DFT results

With DFT-r2SCAN, we obtain for Ta2MgN3 [P6_3/mcm, No. 193] a ΔHf of -1.40 eV atom⁻¹.

With DFT-r2SCAN, we obtain for Th3Si2 [P4/mbm, No. 127] a ΔHf of -0.68 eV atom⁻¹. When it is measured, the formation enthalpy is -279.6 kJ/mol (298 K).

With r2SCAN+U, we obtain for Mn2LiF7 [C2/c, No. 15] a ΔHf of -2.86 eV atom⁻¹.

With DFT-r2SCAN, we obtain for AlSI [P2_1/m, No. 11] a ΔHf of -1.01 eV atom⁻¹.

Calculations on BaSrYBiO6 [F-43m] with DFT-r2SCAN yield a ΔHf of -2.62 eV atom⁻¹.

With rev-vdW-DF2, we obtain for Bi2SeS2 [R-3m, No. 166] a ΔHf of -0.38 eV atom⁻¹.

With r2SCAN+rVV10, we obtain for SnTl2Sb2S6 [P-3, No. 147] a ΔHf of -0.43 eV atom⁻¹.

With r2SCAN+rVV10, we obtain for GaHg2AgSe4 [I-42m, No. 121] a ΔHf of -0.37 eV atom⁻¹.

With DFT-r2SCAN, we obtain for HfZr2Sn4Sb2 [C2] a ΔHf of -0.43 eV atom⁻¹.

With DFT-r2SCAN, we obtain for cubic Laves phase LaAl2 [Fd-3m] a ΔHf of -0.55 eV atom⁻¹. Measurements on it find a formation enthalpy of -150.7 kJ/mol, or -0.5206 eV/atom.

Calculations on RuNdCa2O6 [Pc, No. 7] with r2SCAN+rVV10 yield a ΔHf of -2.76 eV atom⁻¹.

With r2SCANh, we obtain for InAsTe3 [P21/m] a ΔHf of -0.20 eV atom⁻¹.

Calculations on LiGaAs2O7 [C2] with DFT-r2SCAN yield a ΔHf of -1.68 eV atom⁻¹.

Calculations on YCoIn5 [P4/mmm] with DFT-r2SCAN yield a ΔHf of -0.30 eV atom⁻¹.

With DFT-r2SCAN, we obtain for Al3Ru2Mn [P4/mmm, No. 123] a ΔHf of -0.64 eV atom⁻¹.

With DFT-r2SCAN, we obtain for cuprous phosphate [P-3m1, No. 164] a ΔHf of -1.26 eV atom⁻¹.

With r2SCAN+rVV10, we obtain for MgCoNi [Amm2] a ΔHf of -0.05 eV atom⁻¹.

With r2SCAN+rVV10, we obtain for VIn2Te4 [P-3m1, No. 164] a ΔHf of -0.49 eV atom⁻¹.

With HSE06+D3, we obtain for GaAg2TlSe4 [I-4, No. 82] a ΔHf of -0.37 eV atom⁻¹.

With LAK, we obtain for Nowotny–Juza lithium zinc phosphide a ΔHf of -0.67 eV atom⁻¹.

With DFT-r2SCAN, we obtain for CaGd2O4 [Fd-3m] a ΔHf of -3.50 eV atom⁻¹.

Calculations on CaTi2N3 [Immm] with DFT-r2SCAN yield a ΔHf of -1.69 eV atom⁻¹.

With DFT-r2SCAN, we obtain for Cu3BiS4 [Pmn2_1, No. 31] a ΔHf of -0.29 eV atom⁻¹.

With DFT-r2SCAN, we obtain for antiperovskite PdCo3N a ΔHf of -0.02 eV atom⁻¹.